Calculated properties

Calculations on chromium at the Σ5 (210)[001] symmetric tilt grain boundary in fcc copper (one solute per 0.86 nm² of GB, occupying the Cu site that is most compressed) with r2SCAN (remark: this method missed its lab check) yield a dopant or impurity segregation energy, bulk Cu substitutional site as zero (negative if trapped) of 0.05 eV.